Computed values

r2SCAN+rVV10 with HSE06 band edges predicts that Fd-3m Ge(110) on Pnma CaH2(011), fit 2 has a valence offset (film less substrate) of 2.65 eV and a conduction offset (film less substrate) of -0.805 eV.

r2SCAN+rVV10 with HSE06 band edges gives I4/mmm Dy2O2Te(101) on R-3m RbLuO2(0001) (remark: 4f levels left out) a valence offset (film less substrate) of -0.801 eV and a conduction offset (film less substrate) of -4.30 eV.

r2SCAN+rVV10 with HSE06 band edges predicts that a tetragonal MgF2 (100)/cubic SnTe (100) stack has a valence offset (film less substrate) of -7.27 eV and a conduction offset (film less substrate) of 2.10 eV.

r2SCAN+rVV10 with HSE06 band edges gives a cubic Cu2O (110)/tetragonal BaTiO3 (100) stack a valence offset (film less substrate) of 2.17 eV and a conduction offset (film less substrate) of 0.841 eV.

r2SCAN+rVV10 with HSE06 band edges predicts that a GaSe (0001) [P-6m2]/rhombohedral NaNO3 (0001) stack has a valence offset (film less substrate) of 2.80 eV and a conduction offset (film less substrate) of -0.552 eV.

r2SCAN+rVV10 with HSE06 band edges gives a rhombohedral Al2O3 (01-12)/rhombohedral Ga2O3 (10-11) stack, fit 3 a valence offset (film less substrate) of 0.516 eV and a conduction offset (film less substrate) of 4.08 eV. Measurements on the interface of Al2O3 with Ga2O3 find a conduction band offset of 3.16 eV (Al2O3's edge is the higher, single crystal, Al2O3 by PVD, XPS Kraut method). Measurements on the interface of Ga2O3 with Al2O3 find a valence band offset of 0.7 eV (Ga2O3's edge is the higher, film, Al2O3 by plasma-enhanced ALD).

r2SCAN+rVV10 with HSE06 band edges gives a cubic ZnTe (110)/cubic PbS (110) stack, fit 3 a valence offset (film less substrate) of -0.0210 eV and a conduction offset (film less substrate) of 1.57 eV.

r2SCAN+rVV10 with HSE06 band edges predicts that a rhombohedral Ge4As2Te7 (0001)/orthorhombic FeP2 (010) stack has a valence offset (film less substrate) of 1.10 eV.

r2SCAN+rVV10 with HSE06 band edges predicts that a cubic CaS (100)/rhombohedral Ba2NF (10-14) stack has a valence offset (film less substrate) of -0.576 eV and a conduction offset (film less substrate) of 0.980 eV.

r2SCAN+rVV10 with HSE06 band edges predicts that a tetragonal La2Pd2O5 (100)/hexagonal WSe2 (0001) stack has a valence offset (film less substrate) of -0.480 eV and a conduction offset (film less substrate) of 0.965 eV.

r2SCAN+rVV10 with HSE06 band edges gives Immm Na2PtO2(011) on R-3m RbErO2(0001) (remark: 4f levels left out) a valence offset (film less substrate) of -0.782 eV and a conduction offset (film less substrate) of -2.68 eV.

r2SCAN+rVV10 with HSE06 band edges gives a cubic SiGe (110)/hexagonal AlN (11-20) stack a valence offset (film less substrate) of 3.22 eV and a conduction offset (film less substrate) of -1.41 eV.